La2Pd2Cu [C2/m, monoclinic], Mn_Cu defect, 1-in-6 replacement / HSE06 hybrid DFT (remark: doubtful: it includes the strain energy of another functional's geometry) / energy of substitution: 0.04 eV